{"compound": "B2NbO6Rb", "space_group": "Pmn2_1", "method": "HSE06", "ion-clamped dielectric constant": 3.02, "real part of the refractive index": 1.74, "n_max − n_min": 0.041, "electronic zero-frequency reflectivity R(0)": 0.073, "electronic polarizability [Å³ per formula unit]": 13.5, "experiment": "B2NbO6Rb (phase not stated): refractive index 1.802 (at 589 nm, greatest principal value)"}
{"compound": "LiSe2Tb", "space_group": "R-3m", "method": "HSE06", "ion-clamped dielectric constant": 6.00, "real part of the refractive index": 2.45, "n_max − n_min": 0.204, "electronic zero-frequency reflectivity R(0)": 0.177, "electronic polarizability [Å³ per formula unit]": 13.9}
{"compound": "GdK3O8P2", "space_group": "P2_1/m", "method": "r²SCAN and HSE06", "ion-clamped dielectric constant": 2.65, "real part of the refractive index": 1.63, "n_max − n_min": 0.042, "electronic zero-frequency reflectivity R(0)": 0.057, "electronic polarizability [Å³ per formula unit]": 16.7, "maximum polar-mode LO frequency ωLO [1/cm]": 1129}
{"compound": "AgBS2", "space_group": "I-42d", "method": "r2SCAN", "ion-clamped dielectric constant": 7.04, "ionic part of the relative permittivity": 2.34, "real part of the refractive index": 2.65, "n_max − n_min": 0.121, "electronic zero-frequency reflectivity R(0)": 0.205, "electronic polarizability [Å³ per formula unit]": 10.3}